Calculated properties

DFT-PBEsol predicts that Co3NiSi4 (space group R3) has a density of states within about 0.2 eV of the Fermi level of 0.401 states/eV per atom.
DFT-PBEsol predicts that Ca1 Mg2 Sb2 (space group P$\bar{3}$m1, trigonal) (ε$_{biax}$ = +0.75% in the (0001) plane) has an energy relative to the unstrained cell of 0.904 meV/atom and a mean in-plane stress, positive in tension of 0.706 GPa.
PBE+D3(BJ)+SOC gives a sheet of Sb2SeTe2 (+1% uniaxial strain along a shortest lattice vector) (remark: doubtful) an ionization energy of 5.36 eV.
DFT-PBE gives Ga1 N6 Sc5 (space group C2/m, monoclinic) (remark: doubtful: the gap is so narrow that the bands may be inverted) an electron effective mass of 0.24 electron masses.
PET-OMat-S (machine-learned potential) predicts that Fe3 Mn1 Pd2 Pt2 (space group P4mm, tetragonal) has a lowest optical phonon at the zone centre (negative if imaginary) of 56.33 cm⁻¹.
DFT-PBEsol gives a two-dimensional crystal of Cl8 Cu1 Mg3 (isotropic in-plane strain of +1.6%) a magnetic moment of 0.08 μB per atom.
DFT (LDA) gives L10 PtZn (+2% equibiaxial strain in (001), other strain components zero) a density of states within about 0.2 eV of the Fermi level of 0.211 states/eV per atom, a mean Fermi velocity of 11.00 10⁵ m/s and an energy relative to the unstrained cell of 12.66 meV/atom.
DFT-PBEsol gives Hg4 In1 Sr2 Tl1 (space group R$\bar{3}$m, rhombohedral) ([0001] axis strained uniaxially by -3.6%) a density of states within about 0.2 eV of the Fermi level of 0.447 states/eV per atom, an energy relative to the unstrained cell of 4.956 meV/atom and a uniaxial stress, positive in tension of -2.010 GPa.
DFT-HSE06 predicts that S2 W1 (space group P6$_{3}$mc, hexagonal) has a computed band gap of 0.00 eV. When S2 W1 (P63/mmc) is measured, the band gap is 1.3 eV (single crystal, p-type).
rev-vdW-DF2 predicts that Ge1 Sb2 Se2 Te2 (space group R3m, rhombohedral) (ε$_{biax}$ = +1.6% in the (0001) plane) has a strain normal to the (0001) plane of -1.768 %.
DFT-PBEsol gives cubic SrTiO$_{3}$ (space group Pm$\bar{3}$m, cubic) (ε$_{biax}$ = +0.8% in the (110) plane) a lowest optical phonon at the zone centre (negative if imaginary) of -128.1 cm⁻¹.
PET-MAD-S 1.6 (machine-learned potential) gives Ge7 Pb1 (space group P3m1, trigonal) a volume of 25.3 Å³ per atom.
DFT-PBE gives Ba2SrPbO (space group P4/mmm) (+2.4% biaxial strain in the (001) plane) a volume of 32.9 Å³ per atom.
PW91 gives Ba2 O6 Sn1 Zr1 (space group P4/mmm, tetragonal) (P4/mmm ordered phase, 67% dissimilar pairs) (remark: doubtful: it includes the strain energy of another functional's geometry) an energy relative to the I4/m order of 7.989 meV/atom.
MACE-MPA-0 (machine-learned potential) predicts that As1 O4 Sm1 (space group I4$_{1}$/a, tetragonal) ([100] axis strained uniaxially by -3.6%) has a volume of 12.6 Å³ per atom.
DFT-PBEsol gives Sn3GeSi2N8 (space group Pm) (-3.6% biaxial strain in the (001) plane, other dimensions held) a mean in-plane stress, positive in tension of -11.30 GPa.